DFT results

* single Mo adatom on the Cu_0.75Zn_0.25 top layer of Cu(111): r2SCAN+rVV10 (remark: the added element's arrangement is assumed) distance to the nearest Cu atom (at its lowest site) 2.57 Å, height above the clean surface's outermost atom (at its lowest site) 1.92 Å, Bader charge (at its lowest site) 0.40 e, magnitude of its Hirshfeld spin moment (at its lowest site) 4.09 μB
* one O<sub>2</sub> molecule on free-standing nanoporous monolayer h-BN (one six-atom ring removed, 6 rim atoms each terminated by one H): transition-state theory on HSE06-D3(BJ) on r2SCAN+rVV10 geometries (remark: not checked against measurements; the molecule can also react with the sheet; rough, by a factor of ten or more; no tunnelling) log10 of the rate of crossing the barrier through the sheet in s⁻¹ (per opening, from the gas at 1 bar, 25 °C) -17.0, log10 of the rate of crossing the barrier through the sheet in s⁻¹ (per opening, from the gas at 1 bar, 400 °C) -4.5
* GaInO<sub>4</sub>Zn (P2/m), complex of an Al substitutional on Zn and an O self-interstitial (Al<sub>Zn</sub>–O<sub>i</sub>), Ga and Zn ordered in rows, charge 0, spin 1/2, about C1 symmetry, nucleus: Ga with 5 O at 1.82 to 2.18 Å, 1.82 Å from the atom with the most spin: DD-PBE0 on HSE06 geometries (remark: this charge is never the stable one; the isotropic part lacks core polarization) isotropic ⁶⁹Ga hyperfine coupling a -66.9 MHz, axial ⁶⁹Ga hyperfine coupling b (A∥ = a + 2b) 1.25 MHz
* β-Ga<sub>2</sub>O<sub>3</sub> (C2/m), O vacancy defect (Vac<sub>O</sub>), O site surrounded by 4 Ga atoms averaging 2.01 Å away, m<sub>tot</sub>(q = +2) = 0 μB, m<sub>tot</sub>(q = +1) = 1 μB, q = +1 not in its ground-state configuration: DD-r2SCAN + one-dimensional multiphonon theory with HSE06 coupling (remark: one charge is never the lowest (negative U); from an extrapolated curve; near or past the s-wave limit, so it only shows fast capture; such values missed their lab check badly, and real capture can be far faster) direct multiphonon capture cross-section at 300 K (electron capture at charge +2) 8.9e-12 cm²
* amorphous SiO2 with 4.1 OH per nm², surface O atom (bonded to Si, and to Zr of the adsorbate; 0.4 Å below the adsorbate-free surface's top heavy atom) beside reacted Zr(NEtMe)4 (turned into C12H34N4Zr (with H2 from the slab, on O)), coverage 0.69 per nm²: r2SCAN+rVV10 (remark: one small patch, and a learned potential made the glass; the surface is metastable, as it has a lower form; other products may be lower) bond length O-Si 1.60 Å, bond length O-Zr (to the adsorbate) 1.98 Å
* the reaction Al(N(CH3)2)F* → Al(N(CH3)2)* + F* on Al/Ni-terminated NiAl(110): harmonic transition-state theory on r2SCAN+rVV10//rev-vdW-DF2 (remark: the same calculation in rev-vdW-DF2 missed its lab check on barriers) log10 of the forward rate constant in s⁻¹ (200 °C) 1.3, log10 of the forward rate constant in s⁻¹ (300 °C) 3.5, log10 of the forward rate constant in s⁻¹ (400 °C) 5.0, log10 of the backward rate constant in s⁻¹ (300 °C, per site at unit coverages) 12.7
* non-crystalline HfO<sub>2</sub> with 6.7 surface OH groups per square nanometer, reaction O-H* + SiMe(NMe2)3 → O-SiMe(NMe2)2* + HNMe2 (SiMe(NMe2)3 = tris(dimethylamino)(methyl)silane), supercell area of 1.19 nm²: r2SCAN+rVV10 (remark: not checked against measurements; one patch of a glass that a learned potential made) reaction energy (from the separated reactants to the adsorbed products) -1.63 eV, reaction energy (from the separated reactants to the separated products) -1.08 eV, reaction energy (from the separated reactants to the separated products, with the surface annealed) -1.21 eV, desorption energy of the gaseous product 0.55 eV
* In-Ga-Zn oxide (amorphous, 5:1:6 metal atomic ratio), O atom (bonded to 2 In and 2 Zn; 2.85 Å from the defect) at interstitial H (charge -1; as H on metal; nearest metals In at 2.1 Å, In at 2.2 Å, In at 2.2 Å, In at 2.9 Å and Zn at 2.9 Å): HSE06 on r2SCAN geometries (remark: such values missed their lab check; a learned potential made the glass; usually not the lowest form at this charge) quadrupole coupling C_Q of ¹⁷O 1.73 MHz
* a-Ga-Zn-O (cation ratio Ga:Zn = 1:2), O atom (bonded to 1 Ga and 3 Zn at 1.93 to 2.15 Å), pristine, quenched model 2: LAK on r2SCAN geometries (remark: such values missed their lab check; a learned potential made the glass) quadrupole coupling C_Q of ¹⁷O 1.34 MHz
* 2D NbOCl<sub>2</sub> (monolayer, NbOI<sub>2</sub> prototype), at +2% strain along the halogen-bridged axis with the other axis held, relaxed from a polar start: DFT (LDA) (remark: not checked against measurements) valence band maximum relative to the vacuum above -6.122 eV, conduction band minimum relative to the vacuum above -5.491 eV
* (100) HfF<sub>4</sub> surface, reaction Hf* + 4 F* + H2(g) → Hf vacancy + HfHF3(g) + HF(g) at a top Hf atom (originally bonded to 6 F), cell area 1.52 nm²: r2SCAN+rVV10 (remark: this method missed its lab check on which materials etch) overall reaction energy per atom removed 5.80 eV
* bare Mo(110), bis(acetylacetonato)dioxomolybdenum adsorbed on a full inhibitor layer of (dimethylamino)trimethylsilane (bound by SiMe3(NMe2) → SiC5H14N* + ½ H2; 2.0 per nm²), 1.54 nm² cell: transition-state theory on optB88-vdW//r2SCAN+rVV10 (remark: not checked against measurements; the inhibitors move aside, over an unknown barrier; with estimated vibrations) Arrhenius activation energy of molecular desorption (250 °C) 3.34 eV, log10 of the rate constant of molecular desorption in s⁻¹ (150 °C) -17.6, log10 of the rate constant of molecular desorption in s⁻¹ (250 °C) -9.9, log10 of the rate constant of molecular desorption in s⁻¹ (350 °C) -4.8
* Ru(chd)(CO)3 adsorbed on Ru(0001), chd: 1,3-cyclohexadiene: rev-vdW-DF2 shortest bond from adsorbate Ru to surface Ru 2.77 Å, shortest bond from adsorbate C to surface Ru 2.14 Å, shortest bond from adsorbate O to surface Ru 2.13 Å, longest Ru-C bond length within the adsorbate 2.26 Å, longest C-C bond length within the adsorbate 1.54 Å, longest C-O bond length within the adsorbate 1.26 Å
* gas-phase negative ion formation via e⁻ + SbOF → SbO + F⁻: r2SCAN-D4//ωB97X-D3(BJ) (remark: not checked against measurements) thermochemical threshold energy at 0 K 1.41 eV
* reaction Hf(NH<sub>2</sub>)<sub>3</sub>(g) + e⁻ → Hf(NH<sub>2</sub>)<sub>2</sub>⁻(g) + NH<sub>2</sub>(g): B2GP-PLYP-D3(BJ)//ωB97X-D3(BJ) (remark: not checked against measurements) thermochemical threshold energy at 0 K 4.22 eV
* rutile GeO<sub>2</sub>, N substitutional on O (N<sub>O</sub>), charge state -1, free-carrier scattering neglected, directionally averaged: HSE06 (partly with r2SCAN force constants) + T-matrix and Boltzmann transport (remark: the same calculation in r2SCAN missed its lab check on dopants that give free carriers; the defect's scattering is probably a little low) lattice thermal conductivity at 300 K (1e17 defects/cm³) 52.5 W/(m K), lattice thermal conductivity at 300 K (1e18 defects/cm³) 52.4 W/(m K), lattice thermal conductivity at 300 K (1e19 defects/cm³) 52.2 W/(m K), lattice thermal conductivity at 300 K (1e20 defects/cm³) 50.3 W/(m K), lattice thermal conductivity at 300 K (1e21 defects/cm³) 39.7 W/(m K)